r2SCAN gives S at the Cu(111)/α-quartz SiO2(0001) coincidence interface with O-terminated SiO2 (one solute atom per 0.66 nm², matched at 4:1 surface cells, rotated by 0°, SiO2 strained by 2.8% and 2.8%) (remark: not checked against measurements; an idealized interface, with no sites tried inside the SiO2) a segregation energy from a substitutional site in bulk Cu (negative if bound) (most stable site) of -1.21 eV.
r2SCAN gives the Al-doped Σ7(111) twist grain boundary in fcc Cu (one solute atom per 1.16 nm²) (remark: this method missed its lab check) a segregation energy from a substitutional site in bulk Cu (negative if bound) (most stable site) of -0.08 eV.